DD-PBE0 on HSE06 geometries predicts that a vacancy of C next to interstitial H in 4H-SiC (space group P63mc) (4H polytype, charge 0, spin 1/2, on the quasi-cubic site of C, about Cs symmetry, nucleus: H with 2 Si at 1.56 to 1.75 Å, part of the defect, 1.75 Å from the atom with the most spin) has an isotropic ¹H HFCC a_iso of -54.2 MHz, a ¹H anisotropic hyperfine constant b (A∥ = a + 2b) of 20.0 MHz and a ∫(ρ↑ − ρ↓) dV over the atom's Voronoi cell of 0.148 electrons.